First-principles data

Ge(110) surface covered with adsorbed hydrogen, reaction SnCl4(g) + H* → SnCl3* + HCl(g) (exchange with a surface group; the two bonds swap partners) at a surface Ge atom, 1.36 nm² supercell / r2SCAN+rVV10 / Sn-Ge distance at the transition state (a bond that the reaction forms): 2.83 Å / Cl-H distance at the transition state (a bond that the reaction forms): 1.78 Å / Sn-Cl distance at the transition state (a bond that the reaction breaks): 2.62 Å / Ge-H distance at the transition state (a bond that the reaction breaks): 1.76 Å / lower bound on the transition state's imaginary frequency: 704 cm-1